Computed values

DFT (PBEsol) run on In₄Bi₃SbS₈ (R3̄m) (remark: doubtful: the cell and its end members may not have kept one structure) finished: energy of mixing ΔE_mix (reference states: InBiS₂ and InSbS₂, both in space group R3̄m) = -0.472 meV/atom